DFT results

lone C ad-atom on Ag(111) by r²SCAN+rVV10 -> distance to the nearest Ag atom (at its lowest site) 2.05 Å, height above the clean surface's outermost atom (at its lowest site) 1.07 Å, Bader charge (at its lowest site) -0.52 e, magnitude of its Hirshfeld spin moment (at its lowest site) 0.00 μB, energy in the hcp hollow less that in the fcc hollow 0.070 eV